compound & space group & system & theory & remark & specific surface energy [J/m²] \\
\hline
(10-10) Sc$_{3}$Pd$_{2}$Cu surface & P-3m1, no. 164 & 4.0 Å slab & DFT-HSE06 & doubtful: it includes the strain energy of another functional's geometry & 1.4 \\
Cd4HgSeTe4 & Imm2 & (010) surface, 11.4 Å film & DFT-HSE06 & - & 0.3 \\
(10-10) Y$_{2}$ZrIr$_{3}$ surface & P6$_{3}$/mmc, no. 194 & 9.8 Å slab & PET-OMat-S (machine-learned potential) & - & 1.6 \\
(100) In$_{4}$AlP$_{4}$As surface & I-4m2, no. 119 & 4.1 Å slab & HSE03 & doubtful: it includes the strain energy of another functional's geometry & 0.6 \\
RbLi2AcBi2 & P-3m1 & (11-20) surface, 9.8 Å film & MACE-MPA-0 (machine-learned potential) & - & 0.5 \\
Pb3SnSe4 & P4/mmm & (110) surface, 6.1 Å film & DFT-PBEsol & - & 0.2 \\
tetragonal NdNi2P2 & No. 139 & (100) surface, d_slab = 3.9 Å & MS-PBEl & - & 1.3 \\
Sc2S3 & C2/c & (010) surface, 5.4 Å film & DFT-PBEsol & - & 0.6 \\
(110) Mn$_{3}$Fe$_{3}$Ni$_{4}$ surface & P4/mmm, no. 123 & 3.5 Å slab & DFT-r2SCAN & doubtful: it includes the strain energy of another functional's geometry & 1.6 \\
AuZn & P213 & (001) surface, 5.0 Å film & DFT-HSE06 & doubtful: it includes the strain energy of another functional's geometry & 0.8 \\
(001) Pb$_{8}$Te surface & I4/mmm, no. 139 & 5.0 Å slab & DFT-r2SCAN & - & 0.2 \\
Y3Rh2In & P4/mmm & (110) surface, 7.2 Å film & DFT-HSE06 & doubtful: it includes the strain energy of another functional's geometry & 1.2 \\
(001) Pt$_{2}$Cu surface & Cmcm, no. 63 & 9.7 Å slab & MEAM (force field) & - & 2.1 \\
(100) IrZn$_{8}$ surface & I4/mmm, no. 139 & 12.2 Å slab & DFT-PBEsol & - & 1.1 \\
(10-10) Ti$_{6}$In$_{2}$O surface & P-3m1, no. 164 & 5.1 Å slab & DFT (LDA) & doubtful: it includes the strain energy of another functional's geometry & 1.9 \\
(100) BaScAu surface & P4/nmm, no. 129 & 7.2 Å slab & HSE12s+SOC & doubtful: it includes the strain energy of another functional's geometry & 0.7 \\